Computed values

Q: What does r2SCAN give for an O atom (bonded to 1 In and 2 Ga; 3.09 Å from the defect) at an O vacancy (charge 0; the missing O was bonded to 1 In and 2 Ga; nearest metals Ga at 1.7 Å, In at 1.8 Å, Ga at 2.4 Å, Ga at 3.4 Å and Ga at 3.4 Å) in amorphous indium-gallium oxide (1:2 In:Ga) (remark: not checked against measurements; a learned potential made the glass; it may ionize in a larger cell; with the core hole its sign may differ)?
A: The initial-state O 1s binding-energy shift (relative to its element's mean in the defect-free film) is -0.57 eV and the initial-state O 1s binding-energy shift (relative to the same atom without the defect) is 0.18 eV.